crystal, symmetry, system, functional, remark, mean electron effective mass [m_e], experiment
MgO, Fm-3m, -, DFT (PBE), -, 0.34, -
Al3Ta3N8, P-6, -, DFT (PBEsol), -, 0.82, -
Au8O3S, P-42m, -, DFT (PBEsol), -, 0.60, -
BaPbTi2O6, Pmm2, -1.5% equibiaxial strain in (100), AM05, doubtful: it relaxed to a cell whose proportions differ from the given one's by over 8%, 0.68, -
ordered Ga0.5Al0.5As, Cm, "biaxially strained by +2% in the (001) plane, cell otherwise fixed", DFT (PBEsol), -, 0.06, -
SnO2, P3121, +1% equibiaxial strain in (10-10), DFT (PBE), -, 0.38, unstrained SnO2 (P42/mnm): electron mass 0.3 m_e (density-of-states)
Cs2LiAgCl4, P4mm, -, DFT (PBEsol), -, 0.39, -
BaTiO3, Amm2, +3% uniaxial strain along [010], DFT (r2SCAN), -, 0.90, "unstrained BaTiO3 (phase not stated): electron mass 10 m_e (smallest effective mass, slightly oxygen-deficient)"